Calculated properties

Cd2SnZnO4 (Pm), +2.4% biaxial strain in the (001) plane; MACE-MPA-0+D3(BJ) (machine-learned potential); average volume per atom: 15 Å³/atom
CuGaSe2 (P63/mmc); DFT (LDA) (remark: doubtful); average DOS within approximately ±0.2 eV of the Fermi level: 0.066 states/eV per atom
Nb3MnSe6 (P6322); PET-OMat-S (machine-learned potential); average volume per atom: 21 Å³/atom
RuAl2 (I4/mmm); TPSS (remark: doubtful: it includes the strain energy of another functional's geometry); E_f: -0.7 eV per atom